gas-phase silylation reaction IrCl(CO)3 + SiH2Cl2 → Ir(SiHCl2)(CO)3 + HCl / transition-state theory with Eckart tunneling on ωB97M-V//ωB97X-D3(BJ) (remark: not checked against measurements) / log10 of the rate constant in cm³ molecule⁻¹ s⁻¹ (100 °C, high-pressure limit): -21.4 / log10 of the rate constant in cm³ molecule⁻¹ s⁻¹ (200 °C, high-pressure limit): -20.0 / log10 of the rate constant in cm³ molecule⁻¹ s⁻¹ (300 °C, high-pressure limit): -19.1 / log10 of the rate constant in cm³ molecule⁻¹ s⁻¹ (400 °C, high-pressure limit): -18.4
gas-phase proton-transfer reaction Ta(CH3O)I4 + CH3OH → Ta(CH3O)2I3 + HI / transition-state theory with Eckart tunneling on PBE0-D3(BJ)//ωB97X-D3(BJ) (remark: the same calculation in ωB97M-V missed its lab check on rates) / log10 of the rate constant in cm³ molecule⁻¹ s⁻¹ (100 °C, high-pressure limit): -14.0 / log10 of the rate constant in cm³ molecule⁻¹ s⁻¹ (200 °C, high-pressure limit): -14.2 / log10 of the rate constant in cm³ molecule⁻¹ s⁻¹ (300 °C, high-pressure limit): -14.3 / log10 of the rate constant in cm³ molecule⁻¹ s⁻¹ (400 °C, high-pressure limit): -14.3